First-principles data

WSSe (space group P-6m2, No. 187) was studied in GFN1-xTB (tight binding) (remark: doubtful: it relaxed to a cell whose proportions differ from the given one's by over 8%), where its energy per atom referenced to the P3m1 atomic arrangement equals -5.518 meV per atom.